Crystal  Symmetry  Case  Theory  Remark  Result
Pd2In  Pnma  (101) top surface, current in that plane and perpendicular to [010], single crystal with fully diffuse surfaces  r²SCAN + a Boltzmann size-effect model  not checked against measurements; its bulk resistivity comes from a calculation that missed its lab check  thin-film resistivity at 295 K (5 nm thick) 23.6 μΩ cm; thin-film resistivity at 295 K (10 nm thick) 18.2 μΩ cm; thin-film resistivity at 295 K (20 nm thick) 15.2 μΩ cm
LuCu2  No. 74  J ⟂ [100] within the (001) surface plane, single crystal, Fuchs-Sondheimer-type diffuse surfaces with p = 0  r²SCAN + a Boltzmann size-effect model  not checked against measurements; its bulk resistivity comes from a calculation that missed its lab check  thin-film resistivity at 295 K (5 nm thick) 30.2 μΩ cm; thin-film resistivity at 295 K (10 nm thick) 26.0 μΩ cm; thin-film resistivity at 295 K (20 nm thick) 23.6 μΩ cm
CaNiIn4  No. 63  J ⟂ [100] within the (011) surface plane, single crystal, Fuchs-Sondheimer-type diffuse surfaces with p = 0  r²SCAN + a Boltzmann size-effect model  not checked against measurements; its bulk resistivity comes from a calculation that missed its lab check  thin-film resistivity at 295 K (5 nm thick) 43.6 μΩ cm; thin-film resistivity at 295 K (10 nm thick) 31.5 μΩ cm; thin-film resistivity at 295 K (20 nm thick) 25.3 μΩ cm
LuAlSi  No. 63  J ⟂ [1-10] within the (110) surface plane, single crystal, Fuchs-Sondheimer-type diffuse surfaces with p = 0  r²SCAN + a Boltzmann size-effect model  not checked against measurements; its bulk resistivity comes from a calculation that missed its lab check  thin-film resistivity at 295 K (5 nm thick) 41.0 μΩ cm; thin-film resistivity at 295 K (10 nm thick) 27.6 μΩ cm; thin-film resistivity at 295 K (20 nm thick) 20.4 μΩ cm
CaAg2  No. 74  J ⟂ [1-10] within the (111) surface plane, single crystal, Fuchs-Sondheimer-type diffuse surfaces with p = 0  r²SCAN + a Boltzmann size-effect model  not checked against measurements; its bulk resistivity comes from a calculation that missed its lab check  thin-film resistivity at 295 K (5 nm thick) 22.0 μΩ cm; thin-film resistivity at 295 K (10 nm thick) 15.4 μΩ cm; thin-film resistivity at 295 K (20 nm thick) 11.7 μΩ cm
LiRh3  No. 44  no grain boundaries, completely diffuse surface scattering, orientation average  PBEsol + a Boltzmann size-effect model  not checked against measurements; its bulk resistivity comes from a calculation that missed its lab check  thin-film resistivity at 295 K (5 nm thick) 20.3 μΩ cm; thin-film resistivity at 295 K (10 nm thick) 16.5 μΩ cm; thin-film resistivity at 295 K (20 nm thick) 14.5 μΩ cm; thin-film resistivity at 295 K (50 nm thick) 13.4 μΩ cm
Ni2AuSn4  No. 166  no grain boundaries, completely diffuse surface scattering, orientation average  r²SCAN+SOC + a Boltzmann size-effect model  not checked against measurements; its bulk resistivity comes from a calculation that missed its lab check  thin-film resistivity at 295 K (5 nm thick) 28.0 μΩ cm; thin-film resistivity at 295 K (10 nm thick) 20.3 μΩ cm; thin-film resistivity at 295 K (20 nm thick) 16.1 μΩ cm; thin-film resistivity at 295 K (50 nm thick) 13.6 μΩ cm